{"compound": "HfCo2B2", "space_group": "I4/mmm", "method": "HSE06", "density of states within about 0.2 eV of the Fermi energy [states/eV per atom]": 0.242}
{"compound": "As2 Ba1 Cr1 Cu1(1 0 0) slab", "space_group": "I-4m2, tetragonal", "system": "d_slab = 6.1 Å", "method": "WC", "density of states within about 0.2 eV of the Fermi energy [states/eV per atom]": 0.357, "highest spin moment of any atom [μ_B]": 3.529}
{"compound": "Ba1 Ir1", "space_group": "P6₃/mmc, hexagonal", "system": "neutral Ir vacancy, in the barium-rich limit, using a cell of 32 atoms", "method": "HSE06", "remark": "doubtful: it includes the strain energy of another functional's geometry", "ΔEf [eV]": 1.53}
{"compound": "Au1 Br1 Ca2 O2(11-20) slab", "space_group": "R-3m, rhombohedral", "system": "d_slab = 9.4 Å", "method": "r²SCAN", "E_surf [J m⁻²]": 0.75}
{"compound": "Al2 Mg1 Se4", "space_group": "I-4, tetragonal", "method": "HSE06", "calculated largest spacing between adjacent energy levels near the Fermi level [eV]": 3.723, "calculated occupied-unoccupied gap [eV]": 3.723}
{"compound": "Mg3Zn8Al", "space_group": "Cm", "system": "neutral Al-on-Zn antisite (site 2 of 4), 36-atom cell", "method": "OFR2", "density of states within about 0.4 eV of the Fermi energy [states/eV per atom]": 0.292}
{"compound": "Ge2 Pd1 Ti2(1 0 0) slab", "space_group": "P4/mbm, tetragonal", "system": "d_slab = 9.6 Å", "method": "r²SCAN-L", "E_vac − EF [eV]": 3.67}
{"compound": "triclinic copper tungstate", "system": "Ir replacing W, 1 in every 4 substituted", "method": "PBEsol", "remark": "not the ground state; doubtful: the moment doesn't fit the electron count, so bands are partly filled on this k-mesh", "density of states within about 0.4 eV of the Fermi energy [states/eV per atom]": 0.458, "spin polarization near EF [%]": -9.36, "total magnetic moment per cell [μ_B]": 0.505, "highest spin moment of any atom [μ_B]": 0.475}
{"compound": "Y4Au5In", "space_group": "P4/mmm", "system": "(110) surface, 5.0 Å film", "method": "HSE06", "calculated VBM–CBM gap [eV]": 0.00}
{"compound": "N2 O1 Zr2(0 1 0) slab", "space_group": "C2/m, monoclinic", "system": "d_slab = 8.5 Å", "method": "PBEsol", "E_surf [J m⁻²]": 1.23}
{"compound": "Cl4 K1 Mg1 Rb1", "space_group": "I4mm, tetragonal", "system": "Sb replacing Mg, 1 in every 5 substituted", "method": "r²SCAN+D3(BJ)", "total magnetic moment per cell [μ_B]": 1, "highest spin moment of any atom [μ_B]": 0.394}
{"compound": "Fe1 La2 Li1 O6", "space_group": "R-3, rhombohedral", "system": "Rh replacing Fe, 1 in every 4 substituted", "method": "HSE06", "remark": "not the ground state", "calculated occupied-unoccupied gap [eV]": 1.518, "total magnetic moment per cell [μ_B]": 11, "highest spin moment of any atom [μ_B]": 2.719}